First-principles data

[harmonic transition-state theory on RPBE//rev-vdW-DF2] reaction Ru(dmbd)(CO)2* → Ru(CO)2* + dmbd* on Ru/Si-terminated CsCl-type RuSi(110), dmbd: 2,3-dimethylbutadiene (remark: the saddle has no imaginary mode on a rigid slab): base-10 logarithm of the forward reaction rate constant in s⁻¹ at 200 °C = -1.3, base-10 logarithm of the forward reaction rate constant in s⁻¹ at 300 °C = 1.2, base-10 logarithm of the forward reaction rate constant in s⁻¹ at 400 °C = 2.9, common logarithm of the rate constant of the back reaction in s⁻¹ per site, at 300 °C and unit coverages = 4.4
[transition-state theory on optB88-vdW//r²SCAN+rVV10 (no better than guessing on published processes)] bare Cu(111) versus AlN(0001), with NH₂ on three in four of the top Al atoms and NH₃ on the rest, initial uptake of HfCl4 after the inhibitor acetylacetone (enol) (100 Pa; a layer with a one-molecule gap in each cell wherever it stays), precursor at 10 Pa (remark: r2SCAN+rVV10 missed its lab check on sticking probabilities; first steps on ideal surfaces, not a film's selectivity; the limits are for a further step that takes 1 s or no time; this approach missed its lab check on selectivity; uptake on Cu(111) may be too high): minimum log10 ratio of the uptake rate on Cu(111) to that on AlN at 150 °C = -8.0, minimum log10 ratio of the uptake rate on Cu(111) to that on AlN at 250 °C = -9.3, minimum log10 ratio of the uptake rate on Cu(111) to that on AlN at 350 °C = -9.6, upper bound on log10 of the uptake-rate ratio, Cu(111) to AlN, at 150 °C = 0.0, upper bound on log10 of the uptake-rate ratio, Cu(111) to AlN, at 250 °C = 0.3, upper bound on log10 of the uptake-rate ratio, Cu(111) to AlN, at 350 °C = 0.9
[r²SCAN+rVV10] α-cristobalite SiO2(101) with 4.9 single silanols per nm², reaction O-Hf(OiPr)3* + H2O → O-Hf(OH)(OiPr)2* + iPrOH (co-reactant's ligand exchange; following O-H* + Hf(OiPr)4 → O-Hf(OiPr)3* + iPrOH; the grafted Hf is bonded to one O and one OH of the surface), 1.63 nm² cell (remark: not checked against measurements; the reference surface relaxed to a lower form): reactant adsorption energy (negative if bound) = -0.90 eV, reaction energy with both reactants and products at infinite separation = 0.17 eV, energy of reaction from isolated reactants to adsorbed products, before any product desorbs = -0.72 eV, desorption energy of the gaseous product = 0.89 eV
[rev-vdW-DF2] SiCl₂F₂_ads → SiClF₂_ads + Cl_ads on silicon-terminated TaSi₂(101̄2) (remark: this method missed its lab check): E_a from the adsorbed reactant = 0.65 eV, TS energy vs. gas-phase reactant = 0.32 eV
[PBEsol ΔSCF on r²SCAN+rVV10 geometries] (2×2)-O/Ru(0001) (0.25 ML, hcp hollow), C atom (bonded to 3 H and Si; one of 3 alike) of intact adsorbed SiMe3F, coverage 0.99 per nm² (remark: its lab check passed, but had no case like this; the hole is probably overscreened in this small cell): C 1s BE (vs. E_F, one-point calibration to experiment) = 284.30 eV
[HSE06 on r²SCAN geometries] amorphous form of InGaZnO₄, In atom (bonded to 5 O; 3.12 Å from the defect) at interstitial H (charge -1; as a hydroxyl; nearest metals Zn at 2.4 Å, Ga at 2.4 Å, Zn at 2.5 Å, In at 2.7 Å and In at 2.8 Å) (remark: such values missed their lab check, which had only other elements; a learned potential made the glass; metals trap two of the electrons, and in HSE06 such forms are almost never as stable as charge +1): ¹¹⁵In NMR quadrupolar coupling parameter C_Q = 197 MHz
[r²SCAN+rVV10] wurtzite AlN containing 16.7 at.% yttrium relative to total cations, (0001) film at +2% biaxial strain, one quasi-random Al40Y8N48 cell (remark: not checked against measurements): κ_⊥ (static, perpendicular to c, fixed strain) = 9.49, static dielectric constant parallel to c at constant strain, ε_∥^S = 11.93
[CCSD(T)//PBE0-D3(BJ)] gas-phase reaction TaMe5 + H2O → TaMe4(OH) + CH4 (remark: not checked against measurements; the barrier from the reactants' complex may be much higher): single-step enthalpy of the transition state relative to separated reactants at 298 K = 8.1 kJ mol⁻¹